Computed values

Formula, System, Functional, Remark, Result
C40 VSi2(0001)/O/C40 VSi2(0001) junction with 2.8 O atoms/nm², "lower layer first, close-packed rows parallel", PBEsol + Landauer transport, the same calculation in r2SCAN missed its lab check on sharp joins of pure metals; an idealized interface; its magnetic state is unsure, specific resistance of one spin channel alone (spin up) 3.52 fΩ m²; specific resistance of one spin channel alone (spin down) 3.53 fΩ m²
Cl adlayer on the Co(0001) surface, slab cell with a surface area of 0.85 nm², r2SCAN+rVV10//rev-vdW-DF2, not checked against measurements, "mean formation energy per adsorbate (9.4 per nm², against Cl2(g)) -2.39 eV; mean formation energy per adsorbate (10.6 per nm², against Cl2(g)) -2.19 eV"
the gas-phase dissociative electron attachment e⁻ + GeEtCl3 → GeEtCl2⁻ + Cl, -, B2GP-PLYP-D3(BJ)//ωB97X-D3(BJ), not checked against measurements, thermochemical threshold energy at 0 K 1.20 eV
the reaction IrH(PF3)4(g) + 23/2 H2O(g) → Ir(s) + 23/4 O2(g) + 4 PH3(g) + 12 HF(g), -, optB88-vdW//rev-vdW-DF2, "this method missed its lab check, putting depositions too far uphill", electronic reaction energy 35.57 eV; reaction free energy with each gas at 1 bar (200 °C) 27.68 eV; reaction free energy with each gas at 1 bar (300 °C) 26.34 eV; reaction free energy with each gas at 1 bar (400 °C) 24.99 eV